{"compound": "gas-phase DEA channel Mo(OAc)3 + e⁻ → Mo(OAc)2 + OAc⁻", "method": "r²SCAN-D4//ωB97X-D3(BJ)", "remark": "not checked against measurements", "thermochemical threshold E_th(0 K) [eV]": 1.10}
{"compound": "the gas-phase dissociative ionization e⁻ + WO2S → WO2⁺ + S + 2 e⁻", "method": "CCSD(T)//ωB97X-D3(BJ)", "remark": "not checked against measurements", "thermochemical threshold E_th(0 K) [eV]": 13.08}
{"compound": "the gas-phase dissociative electron attachment e⁻ + AlF(OH) → Al(OH) + F⁻", "method": "PBE0-D3(BJ)//ωB97X-D3(BJ)", "remark": "not checked against measurements", "thermochemical threshold E_th(0 K) [eV]": 1.38}
{"compound": "gas-phase dissociative electron attachment e⁻ + SnMe2F → SnMe2⁻ + F", "method": "CCSD(T)//ωB97X-D3(BJ)", "remark": "not checked against measurements", "thermochemical threshold E_th(0 K) [eV]": 3.25}
{"compound": "ion-pair production in the gas phase (e + SnO(OH) → SnO⁺ + OH⁻ + e)", "method": "ωB97M-V//ωB97X-D3(BJ)", "remark": "not checked against measurements", "thermochemical threshold E_th(0 K) [eV]": 9.74}
{"compound": "the gas-phase dissociative electron attachment e⁻ + CF3CH=CF2 → CF3CHCF⁻ + F", "system": "parent molecule: 1,1,3,3,3-pentafluoropropene", "method": "CCSD(T)//ωB97X-D3(BJ)", "remark": "not checked against measurements", "thermochemical threshold E_th(0 K) [eV]": 3.08}
{"compound": "the gas-phase dissociative ionization e⁻ + SiH2(NsBu2) → SiH2 + NsBu2⁺ (rearranged) + 2 e⁻", "method": "PBE0-D3(BJ)//ωB97X-D3(BJ)", "remark": "not checked against measurements", "thermochemical threshold E_th(0 K) [eV]": 7.51}
{"compound": "the gas-phase dissociative electron attachment e⁻ + MeNHNH2 → NHMe + NH2⁻", "system": "parent molecule: methylhydrazine", "method": "PBE0-D3(BJ)//ωB97X-D3(BJ)", "remark": "not checked against measurements", "thermochemical threshold E_th(0 K) [eV]": 2.08}
{"compound": "the gas-phase dissociative ionization e⁻ + SnHCl3 → SnHCl2⁺ + Cl + 2 e⁻", "method": "B2GP-PLYP-D3(BJ)//ωB97X-D3(BJ)", "remark": "not checked against measurements", "thermochemical threshold E_th(0 K) [eV]": 11.90}
{"compound": "the gas-phase dissociative ionization e⁻ + HfCl3(NEtMe) → HfCl2(NEtMe) + Cl⁺ + 2 e⁻", "method": "B2GP-PLYP-D3(BJ)//ωB97X-D3(BJ)", "remark": "not checked against measurements", "thermochemical threshold E_th(0 K) [eV]": 18.26}
{"compound": "TiCl3(AsH3)⁻ + Cl dissociation channel of electron attachment to an isolated TiCl4(AsH3) molecule", "method": "ωB97M-V//ωB97X-D3(BJ)", "remark": "not checked against measurements; far from the other functionals", "thermochemical threshold E_th(0 K) [eV]": 1.04}
{"compound": "gas-phase dissociative ionization e⁻ + SnMe(NH2)2 → Sn(NH2)2 + CH3⁺ + 2 e⁻", "method": "ωB97M-V//ωB97X-D3(BJ)", "remark": "not checked against measurements", "thermochemical threshold E_th(0 K) [eV]": 10.59}
{"compound": "gas-phase ion-pair formation e⁻ + ZnEt(NHMe) → Zn(NHMe)⁻ + C2H5⁺ + e⁻", "method": "PBE0-D3(BJ)//ωB97X-D3(BJ)", "remark": "not checked against measurements", "thermochemical threshold E_th(0 K) [eV]": 9.82}
{"compound": "gas-phase ion-pair formation e⁻ + Rh(acac)(C2H4)2 → Rh(C2H4)2⁺ + acac⁻ + e⁻", "system": "acac: acetylacetonato", "method": "PBE0-D3(BJ)//ωB97X-D3(BJ)", "remark": "not checked against measurements; a ground state's spin is unsure", "thermochemical threshold E_th(0 K) [eV]": 7.82}
{"compound": "gas-phase dissociative ionization e⁻ + GeF4(OMe2) → GeF4⁺ + Me2O + 2 e⁻", "method": "PBE0-D3(BJ)//ωB97X-D3(BJ)", "remark": "not checked against measurements", "thermochemical threshold E_th(0 K) [eV]": 14.92}
{"compound": "gas-phase electron-impact dissociative ionization e + NOI → NI⁺ + O + 2e", "method": "B2GP-PLYP-D3(BJ)//ωB97X-D3(BJ)", "remark": "not checked against measurements", "thermochemical threshold E_th(0 K) [eV]": 15.39}
{"compound": "the gas-phase dissociative electron attachment e⁻ + Fe(OH) → Fe + OH⁻", "method": "PBE0-D3(BJ)//ωB97X-D3(BJ)", "remark": "not checked against measurements; a ground state's spin is unsure", "thermochemical threshold E_th(0 K) [eV]": 1.93}
{"compound": "gas-phase electron-impact dissociative ionization e + IrCl3Br → IrCl3⁺ + Br + 2e", "method": "r²SCAN-D4//ωB97X-D3(BJ)", "remark": "not checked against measurements; includes a large, rough spin-orbit shift; a ground state's spin is unsure", "thermochemical threshold E_th(0 K) [eV]": 11.34}
{"compound": "the gas-phase dissociative electron attachment e⁻ + Si(nPr)(OMe)3 → Si(nPr)(OMe)2⁻ + OCH3", "method": "ωB97M-V//ωB97X-D3(BJ)", "remark": "not checked against measurements", "thermochemical threshold E_th(0 K) [eV]": 3.97}
{"compound": "gas-phase DEA reaction e⁻ + HfS → Hf + S⁻", "method": "r²SCAN-D4//ωB97X-D3(BJ)", "remark": "not checked against measurements; includes a large, rough spin-orbit shift; an atom's spin-orbit lowering may be too small", "thermochemical threshold E_th(0 K) [eV]": 3.72}
{"compound": "gas-phase dissociative ionization e⁻ + BBr3(NCMe) → BBr3 + MeCN⁺ + 2 e⁻", "system": "NCMe: acetonitrile", "method": "r²SCAN-D4//ωB97X-D3(BJ)", "remark": "not checked against measurements", "thermochemical threshold E_th(0 K) [eV]": 12.17}
{"compound": "dissociative electron ionisation of isolated TiF3(OH) (products: TiF3, OH⁺, 2 e⁻)", "method": "CCSD(T)//ωB97X-D3(BJ)", "remark": "not checked against measurements", "thermochemical threshold E_th(0 K) [eV]": 17.58}
{"compound": "the gas-phase dissociative ionization e⁻ + c-C4H2F6 → C4HF6⁺ (SMILES FC1(F)[CH]C(F)(F)C1(F)F) (rearranged) + H + 2 e⁻", "system": "parent molecule: 1,1,2,2,3,3-hexafluorocyclobutane", "method": "B2GP-PLYP-D3(BJ)//ωB97X-D3(BJ)", "remark": "this method's mean absolute error is over its lab check's limit", "thermochemical threshold E_th(0 K) [eV]": 12.74}
{"compound": "the gas-phase dissociative electron attachment e⁻ + IrF5 → IrF4⁻ + F", "method": "PBE0-D3(BJ)//ωB97X-D3(BJ)", "remark": "not checked against measurements", "thermochemical threshold E_th(0 K) [eV]": -2.15}
{"compound": "electron-induced dipolar dissociation of gaseous GeH2(OH) into H⁻ and GeH(OH)⁺", "method": "PBE0-D3(BJ)//ωB97X-D3(BJ)", "remark": "not checked against measurements", "thermochemical threshold E_th(0 K) [eV]": 10.17}
{"compound": "electron-induced dipolar dissociation of gaseous Ti(O)H2 into H⁻ and Ti(O)H⁺", "method": "B2GP-PLYP-D3(BJ)//ωB97X-D3(BJ)", "remark": "not checked against measurements", "thermochemical threshold E_th(0 K) [eV]": 9.64}
{"compound": "gas-phase electron-impact dissociative ionization PtS + e⁻ → S⁺ + Pt + 2e⁻", "method": "PBE0-D3(BJ)//ωB97X-D3(BJ)", "remark": "not checked against measurements; includes a large, rough spin-orbit shift; a ground state's spin is unsure", "thermochemical threshold E_th(0 K) [eV]": 14.42}
{"compound": "electron-induced loss of a singly charged fluorine cation from gas-phase HfF(OH)2 leaving neutral Hf(OH)2 and 2 free electrons", "method": "CCSD(T)//ωB97X-D3(BJ)", "remark": "not checked against measurements", "thermochemical threshold E_th(0 K) [eV]": 23.89}
{"compound": "gas-phase electron-impact dissociative ionization e + PF3 → PF2⁺ + F + 2e", "method": "PBE0-D3(BJ)//ωB97X-D3(BJ)", "remark": "not checked against measurements", "thermochemical threshold E_th(0 K) [eV]": 14.45}
{"compound": "gas-phase dissociative ionization e⁻ + BMe(OiPr) → BMe⁺ + OiPr + 2 e⁻", "method": "CCSD(T)//ωB97X-D3(BJ)", "remark": "not checked against measurements", "thermochemical threshold E_th(0 K) [eV]": 13.56}
{"compound": "TaO2⁻ + F dissociation channel of electron attachment to an isolated TaO2F molecule", "method": "r²SCAN-D4//ωB97X-D3(BJ)", "remark": "not checked against measurements", "thermochemical threshold E_th(0 K) [eV]": 4.06}
{"compound": "gas-phase DEA pathway of SiCl3(NiPr2) with SiCl3⁻ as the ionic fragment and NiPr2 as the neutral fragment", "method": "PBE0-D3(BJ)//ωB97X-D3(BJ)", "remark": "not checked against measurements", "thermochemical threshold E_th(0 K) [eV]": 1.11}